Computed values

The (001) surface of La3NbO7 [C2221] (ending in La2O3 over O and, on the other side, ending in O over O and LaNb) was studied in r2SCAN meta-GGA, where its mean surface energy equals 1.00 J/m², its filled surface states above valence top equals 0.12 eV and its mean tensile surface stress averaged over directions equals 0.3 N/m. Within r2SCAN meta-GGA, a niobium dioxide(100) slab [P21/c] (terminated by O over Nb) is found to have a work function of 4.64 eV. Within r2SCAN with HSE06 band edges, the Li_Ca defect in B2CaGeO6 [R-3] (remark: further charges may be stable) is found to have a unpaired electrons (charge 0) of 1 and a unpaired electrons (charge -1) of 0.00. Within r2SCAN meta-GGA, a neutral Zn vacancy in ZnNiCr4S8 [F-43m] (Zn-rich) is found to have a formation energy of 2.91 eV.